Simulation summary

compound  symmetry  system  theory  surface energy [J/m^2]
Pd12InBi3  P4/mmm, No. 123  (114) face  r²SCAN  1.0
Hf3MnFe8  R3m, No. 160  (10-17) face  r²SCAN  2.6